At the mBEEF level, a Fe dopant on an In site in InPd$_{3}$ (Pm-3m, No. 221) (1/8 substitution) shows a density of states within about 0.4 eV of the Fermi level of 0.716 states/eV per atom, a spin polarisation near the Fermi level of -8.84 %, a net spin moment of the cell of 5.832 μB and a largest spin moment on one atom of 3.570 μB. At the HSE06 level, a neutral Si vacancy (7-fold site) in Y3GaSi3 (Imm2) (35-atom cell) shows a density of states within about 0.4 eV of the Fermi level of 0.432 states/eV per atom. According to r²SCAN+D3(BJ), a neutral O self-interstitial in GaIrO$_{4}$ (I4$_{1}$md, No. 109) (24-atom supercell) has a density of states within about 0.4 eV of the Fermi level of 0.416 states/eV per atom. At the TM level, Co$_{7}$P$_{4}$ (P-6m2, No. 187) shows a density of states within about 0.4 eV of the Fermi level of 0.807 states/eV per atom, a spin polarisation near the Fermi level of -27.52 % and a largest spin moment on one atom of 1.179 μB. According to HSE12s, a Ta dopant on a Mo site (site 1 of 3) in C$_{7}$Mo$_{5}$W$_{2}$ (P-6m2, No. 187) (Ta doping level: 20%) has a density of states within about 0.4 eV of the Fermi level of 0.208 states/eV per atom. At the r2SCAN level, a neutral La-on-In antisite in B2 InLa (32-atom supercell) shows a density of states within about 0.4 eV of the Fermi level of 0.727 states/eV per atom. At the BLYP level, a Fe dopant on a Ni site (site 2 of 3) in Al$_{2}$Hf$_{2}$Ni$_{3}$Pd (P-4m2, No. 115) (1/12 substitution) shows a density of states within about 0.4 eV of the Fermi level of 0.635 states/eV per atom. According to BEEF-vdW, a neutral H interstitial in NiCu6Zn (P4/mmm) (32-atom cell) has a density of states within about 0.4 eV of the Fermi level of 0.333 states/eV per atom.